First-principles data

The O_i defect in two-layer pseudowollastonite (CaO3Si) was studied in HSE06, where its (+/2+) CTL above the VBM equals 0.63 eV, its (+/2+) CTL below the CBM equals 5.91 eV, its (0/+) CTL above the VBM equals 0.86 eV, its donor ionization energy (0/+) equals 5.68 eV, its (2−/0) CTL above the VBM equals 2.65 eV and its (2−/0) CTL below the CBM equals 3.89 eV.

The Si_Al defect in sapphire (Al2O3) was studied in r²SCAN, where its (−/+) CTL above the VBM equals 6.29 eV.

Within r2SCAN with HSE06 band edges, interstitial Ge in In2Ge2O7 (Fd-3m) (remark: further charges may be stable) is found to have a (2+/4+) CTL above the VBM of 2.21 eV, a (2+/4+) CTL below the CBM of 0.88 eV, a (+/2+) CTL above the VBM of 3.06 eV, a (+/2+) CTL below the CBM of 0.03 eV, a (0/+) CTL above the VBM of 3.08 eV and a donor ionization energy (0/+) of 0.01 eV.

Within r2SCAN with HSE06 band edges, the Mg_i defect in baddeleyite (O2Zr) (remark: further charges may be stable) is found to have a (+/2+) CTL above the VBM of 4.38 eV and a (+/2+) CTL below the CBM of 0.82 eV.